{"formula": "gas-phase dissociative ionization e⁻ + MeSH → CH3⁺ + SH + 2 e⁻", "case": "parent molecule: methanethiol", "xc": "PBE0-D3(BJ)//ωB97X-D3(BJ)", "remark": "not checked against measurements", "thermochemical threshold E_th(0 K) [eV]": 13.10}